Computed values

- α-cristobalite SiO₂(101) with a surface chlorine density of 4.9 nm⁻², etch step (*O)3SiCl + HCl(g) → (*O)2SiCl2 + *OH (HCl breaking the Si-O back bond), simulation box with 1.63 nm² in-plane area: transition-state theory on RPBE//r²SCAN+rVV10 (remark: r2SCAN+rVV10 missed its lab check on barriers) log10 of the rate of passage through the TS in s⁻¹ per free site from the gas-phase reactant at 1 Torr and 25 °C -32.2, log10 of the rate of passage through the TS in s⁻¹ per free site from the gas-phase reactant at 1 Torr and 250 °C -17.5, log10 of the rate of passage through the TS in s⁻¹ per free site from the gas-phase reactant at 1 Torr and 600 °C -9.6